- underdense amorphous InGaZnO₄ of density 5.24 g/cm³, O atom (bonded to 1 In, 1 Ga and 2 Zn at 1.87 to 2.19 Å), defect-free, quenched sample 2: LAK on r2SCAN geometries (remark: such values missed their lab check; a learned potential made the glass) C_Q (e²qQ/h) of ¹⁷O -2.22 MHz
- amorphous SiO2 with 4.1 OH per nm², reaction O-H* + HfCp(OMe)3 → O-Hf(C5H5)(OMe)2* + MeOH (HfCp(OMe)3 = (cyclopentadienyl)trimethoxohafnium), 1.45 nm² cell, gas at 10 Pa: transition-state theory on HSE06-D3(BJ)//r2SCAN+rVV10 (remark: r2SCAN+rVV10 missed its lab check on sticking probabilities; one patch of a glass that a learned potential made; the slab has a lower form) log10 of the site-normalized net reaction rate in s⁻¹ at 150 °C, with competing channels neglected 4.1, log10 of the site-normalized net reaction rate in s⁻¹ at 250 °C, with competing channels neglected 4.1, log10 of the site-normalized net reaction rate in s⁻¹ at 350 °C, with competing channels neglected 3.7, log10 of the site-normalized net reaction rate in s⁻¹ at 450 °C, with competing channels neglected 2.6